Simulation summary

SiBCN (amorphous, 8 at% H, model formula Si$_{28}$B$_{24}$N$_{54}$C$_8$H$_{10}$), one H2 molecule, at one cell's bottleneck, in a ring of 8 Si, 3 B and 11 N atoms, centred 1.91 Å from the nearest atom of the undisturbed glass, closest contact H to H 1.86 Å, at the transition state | r2SCAN+rVV10 (remark: the glass is a bond-switching model; for the intact gas, which may also react with the glass) | maximum guest harmonic frequency in the frozen-host approximation 4340 1/cm | ω$_{harm}$ of the guest (2nd highest mode, fixed host) 760 1/cm | 3rd highest harmonic normal-mode frequency of the gas species with the glass network fixed 610 1/cm | 4th highest harmonic vibrational wavenumber of the guest in the rigid glass 470 1/cm | 5th highest harmonic vibrational wavenumber of the guest in the rigid glass 360 1/cm
amorphous GeS2, one Ar atom, at one cell's bottleneck, centred 2.34 Å from the nearest atom of the undisturbed glass, closest contact Ar to S 3.11 Å, at the transition state | r2SCAN+rVV10 (remark: a learned potential made the glass; what the saddle joins is unconfirmed; the barrier is only a lower bound for its path) | maximum guest harmonic frequency in the frozen-host approximation 160 1/cm | ω$_{harm}$ of the guest (2nd highest mode, fixed host) 70 1/cm
amorphous organosilicate dielectric (SiCOH) containing one -CH3 group per silicon atom (simulated as Si$_{22}$C$_{22}$O$_{33}$H$_{66}$), one Ne atom, at one cell's bottleneck, centred 1.44 Å from the nearest atom of the undisturbed glass, closest contact Ne to H 2.37 Å, at the transition state | r2SCAN+rVV10 (remark: the glass is a bond-switching model) | maximum guest harmonic frequency in the frozen-host approximation 190 1/cm | ω$_{harm}$ of the guest (2nd highest mode, fixed host) 110 1/cm
SiO$_2$ in the amorphous state, one triplet O2 molecule, at one cell's lowest site, centred 2.94 Å from the nearest atom of the undisturbed glass, closest contact O to O 2.97 Å, at rest | r2SCAN+rVV10 (remark: a learned potential made the glass; the search can miss sites where the gas takes an electron or reacts) | maximum guest harmonic frequency in the frozen-host approximation 1640 1/cm | ω$_{harm}$ of the guest (2nd highest mode, fixed host) 100 1/cm | 3rd highest harmonic normal-mode frequency of the gas species with the glass network fixed 100 1/cm | 4th highest harmonic vibrational wavenumber of the guest in the rigid glass 70 1/cm | 5th highest harmonic vibrational wavenumber of the guest in the rigid glass 50 1/cm | 6th highest harmonic vibrational wavenumber of the guest in the rigid glass 40 1/cm
glassy phosphosilicate network of composition Si$_{32}$P$_4$O$_{74}$ with 0.125 P atoms per Si, one H2O molecule, at one cell's bottleneck, in a ring of 9 Si, 2 P and 11 O atoms, centred 1.54 Å from the nearest atom of the undisturbed glass, closest contact H to O 1.61 Å, at the transition state | r2SCAN+rVV10 (remark: the glass is a bond-switching model) | maximum guest harmonic frequency in the frozen-host approximation 3840 1/cm | ω$_{harm}$ of the guest (2nd highest mode, fixed host) 3470 1/cm | 3rd highest harmonic normal-mode frequency of the gas species with the glass network fixed 1640 1/cm | 4th highest harmonic vibrational wavenumber of the guest in the rigid glass 700 1/cm | 5th highest harmonic vibrational wavenumber of the guest in the rigid glass 520 1/cm | 6th highest harmonic vibrational wavenumber of the guest in the rigid glass 370 1/cm
organosilicate glass (SiCOH) with one methyl group to three Si (modelled as Si30C10O55H30), one CO molecule, at one cell's lowest site, centred 2.58 Å from the nearest atom of the undisturbed glass, closest contact C to H 2.69 Å, at rest | r2SCAN+rVV10 (remark: the glass is a bond-switching model) | maximum guest harmonic frequency in the frozen-host approximation 2170 1/cm | ω$_{harm}$ of the guest (2nd highest mode, fixed host) 150 1/cm | 3rd highest harmonic normal-mode frequency of the gas species with the glass network fixed 120 1/cm | 4th highest harmonic vibrational wavenumber of the guest in the rigid glass 90 1/cm | 5th highest harmonic vibrational wavenumber of the guest in the rigid glass 70 1/cm
organosilicate glass (SiCOH) with CH2 as a quarter of its bridges (modelled as Si32C16O48H32), one NH3 molecule, at one cell's lowest site, centred 2.43 Å from the nearest atom of the undisturbed glass, closest contact H to O 2.31 Å, at rest | r2SCAN+rVV10 (remark: the glass is a bond-switching model) | 7th highest harmonic vibrational wavenumber of the guest in the rigid glass 300 1/cm | 8th highest harmonic vibrational wavenumber of the guest in the rigid glass 230 1/cm | 9th highest harmonic vibrational wavenumber of the guest in the rigid glass 130 1/cm | 10th highest harmonic vibrational wavenumber of the guest in the rigid glass 110 1/cm | 11th highest harmonic vibrational wavenumber of the guest in the rigid glass 60 1/cm
amorphous SiO2 with one OH group to six Si (modelled as Si36O75H6), one CH4 molecule, at one cell's lowest site, centred 3.14 Å from the nearest atom of the undisturbed glass, closest contact H to O 2.69 Å, at rest | r2SCAN+rVV10 (remark: the glass is a bond-switching model) | 7th highest harmonic vibrational wavenumber of the guest in the rigid glass 1310 1/cm | 8th highest harmonic vibrational wavenumber of the guest in the rigid glass 1310 1/cm | 9th highest harmonic vibrational wavenumber of the guest in the rigid glass 1310 1/cm | 10th highest harmonic vibrational wavenumber of the guest in the rigid glass 200 1/cm | 11th highest harmonic vibrational wavenumber of the guest in the rigid glass 160 1/cm | 12th highest harmonic vibrational wavenumber of the guest in the rigid glass 120 1/cm
Si$_{42}$C$_{10}$O$_{64}$ model of amorphous silicon oxycarbide containing 9 at.% carbon and no hydrogen, one CH4 molecule, at one cell's bottleneck, in a ring of 9 Si and 9 O atoms, centred 2.44 Å from the nearest atom of the undisturbed glass, closest contact H to O 2.21 Å, at the transition state | r2SCAN+rVV10 (remark: the glass is a bond-switching model) | 13th highest harmonic vibrational wavenumber of the guest in the rigid glass 260 1/cm | 14th highest harmonic vibrational wavenumber of the guest in the rigid glass 220 1/cm
borophosphosilicate glass (BPSG) with 3 B and 2 P atoms per 14 Si atoms (Si$_{28}$B$_6$P$_4$O$_{75}$ cell), one He atom, at one cell's lowest site, centred 2.98 Å from the nearest atom of the undisturbed glass, closest contact He to O 2.98 Å, at rest | r2SCAN+rVV10 (remark: the glass is a bond-switching model) | maximum guest harmonic frequency in the frozen-host approximation 110 1/cm
Si$_3$N$_4$ in the amorphous state, one Ne atom, at one cell's lowest site, centred 2.69 Å from the nearest atom of the undisturbed glass, closest contact Ne to N 2.72 Å, at rest | r2SCAN+rVV10 (remark: a learned potential made the glass) | maximum guest harmonic frequency in the frozen-host approximation 190 1/cm | ω$_{harm}$ of the guest (2nd highest mode, fixed host) 140 1/cm | 3rd highest harmonic normal-mode frequency of the gas species with the glass network fixed 140 1/cm
ZrO$_2$ in the amorphous state, one He atom, at one cell's lowest site, centred 2.38 Å from the nearest atom of the undisturbed glass, closest contact He to O 2.41 Å, at rest | r2SCAN+rVV10 (remark: a learned potential made the glass) | maximum guest harmonic frequency in the frozen-host approximation 380 1/cm | ω$_{harm}$ of the guest (2nd highest mode, fixed host) 290 1/cm | 3rd highest harmonic normal-mode frequency of the gas species with the glass network fixed 150 1/cm
hydrogenated amorphous SiCN with 21 atomic percent hydrogen (simulated as Si$_{46}$N$_{32}$C$_{26}$H$_{28}$), one Ar atom, at one cell's lowest site, centred 2.22 Å from the nearest atom of the undisturbed glass, closest contact Ar to H 2.26 Å, at rest | r2SCAN+rVV10 (remark: the glass is a bond-switching model) | maximum guest harmonic frequency in the frozen-host approximation 160 1/cm | ω$_{harm}$ of the guest (2nd highest mode, fixed host) 140 1/cm | 3rd highest harmonic normal-mode frequency of the gas species with the glass network fixed 90 1/cm
amorphous sp²-bonded BN, one NH3 molecule, at one cell's bottleneck, in a ring of 8 B and 8 N atoms, centred 2.24 Å from the nearest atom of the undisturbed glass, closest contact H to N 2.07 Å, at the transition state | r2SCAN+rVV10 (remark: the glass is a bond-switching model; for the intact gas, which may also react with the glass; a lower path may be missing) | maximum guest harmonic frequency in the frozen-host approximation 3680 1/cm | ω$_{harm}$ of the guest (2nd highest mode, fixed host) 3580 1/cm | 3rd highest harmonic normal-mode frequency of the gas species with the glass network fixed 3480 1/cm | 4th highest harmonic vibrational wavenumber of the guest in the rigid glass 1660 1/cm | 5th highest harmonic vibrational wavenumber of the guest in the rigid glass 1610 1/cm | 6th highest harmonic vibrational wavenumber of the guest in the rigid glass 1160 1/cm
hydrogenated a-SiC containing 42 atom % H (Si$_{40}$C$_{44}$H$_{60}$ supercell), one NH3 molecule, at one cell's bottleneck, centred 1.63 Å from the nearest atom of the undisturbed glass, closest contact H to H 1.65 Å, at the transition state | r2SCAN+rVV10 (remark: the glass is a bond-switching model; a lower path may be missing) | 7th highest harmonic vibrational wavenumber of the guest in the rigid glass 420 1/cm | 8th highest harmonic vibrational wavenumber of the guest in the rigid glass 350 1/cm | 9th highest harmonic vibrational wavenumber of the guest in the rigid glass 290 1/cm | 10th highest harmonic vibrational wavenumber of the guest in the rigid glass 250 1/cm | 11th highest harmonic vibrational wavenumber of the guest in the rigid glass 210 1/cm
SiOCN (amorphous, 11 at% H, model formula Si$_{40}$O$_{40}$N$_{18}$C$_{10}$H$_{14}$), one H2O molecule, at one cell's bottleneck, in a ring of 10 Si, 3 C, 2 N and 5 O atoms, centred 2.29 Å from the nearest atom of the undisturbed glass, closest contact H to O 1.59 Å, at the transition state | r2SCAN+rVV10 (remark: the glass is a bond-switching model; for the intact gas, which may also react with the glass) | maximum guest harmonic frequency in the frozen-host approximation 3820 1/cm | ω$_{harm}$ of the guest (2nd highest mode, fixed host) 3570 1/cm | 3rd highest harmonic normal-mode frequency of the gas species with the glass network fixed 1560 1/cm | 4th highest harmonic vibrational wavenumber of the guest in the rigid glass 730 1/cm | 5th highest harmonic vibrational wavenumber of the guest in the rigid glass 440 1/cm | 6th highest harmonic vibrational wavenumber of the guest in the rigid glass 370 1/cm